At the PBE0-D3(BJ) level, the gas-phase reaction [CaF2]2 → 2 CaF2 (remark: not checked against measurements) shows a heat of dissociation at 298 K of 260.2 kJ mol⁻¹ and an entropy of reaction, ΔS_rxn (T = 298 K, P = 1 bar) of 179 J/(mol K).
At the r2SCAN-D4//PBE0-D3(BJ) level, the gas-phase reaction [Nb(NH2)5]2 → 2 Nb(NH2)5 (remark: not checked against measurements) shows a heat of dissociation at 298 K of 113.9 kJ mol⁻¹.
According to r2SCAN-D4//PBE0-D3(BJ), the gas-phase reaction [RhCl(cod)]2 → 2 RhCl(cod) (cod: 1,5-cyclooctadiene) (remark: not checked against measurements) has a heat of dissociation at 298 K of 229.1 kJ mol⁻¹.
According to r2SCAN+rVV10//PBE0-D3(BJ), the gas-phase reaction Ru2Cl8 → 2 RuCl4 (remark: not checked against measurements; a ground state's spin is unsure) has a 298 K dissociation enthalpy of 117.8 kJ mol⁻¹.
At the PBE0-D3(BJ) level, the gas-phase reaction [Mg(OEt)2]2 → 2 Mg(OEt)2 (remark: not checked against measurements) shows a heat of dissociation at 298 K of 286.0 kJ mol⁻¹ and an entropy of reaction, ΔS_rxn (T = 298 K, P = 1 bar) of 198 J/(mol K).
According to ωB97M(2)//PBE0-D3(BJ), the gas-phase reaction [Cu(OMe)]2 → 2 Cu(OMe) (remark: not checked against measurements) has a heat of dissociation at 298 K of 215.7 kJ mol⁻¹.
According to CCSD(T)//PBE0-D3(BJ), the gas-phase reaction W2O2Cl8 → 2 WOCl4 (remark: not checked against measurements) has a 298 K dissociation enthalpy of 45.2 kJ mol⁻¹.
According to r2SCAN-D4//PBE0-D3(BJ), the gas-phase reaction [ZnCl(SMe)]2 → 2 ZnCl(SMe) (remark: not checked against measurements) has a heat of dissociation at 298 K of 134.7 kJ mol⁻¹.